DFT results

Mg3IrCu2 (P-3m1), neutral Ir vacancy, 48-atom cell | r2SCAN+rVV10+SOC | density of states within about 0.4 eV of the Fermi level: 0.314 states/eV per atom
Pt2NiCu9 (P-3m1), (0001) surface, 6.3 Å thick | HSE06 (remark: doubtful: it includes the strain energy of another functional's geometry) | surface energy: 1.3 J/m²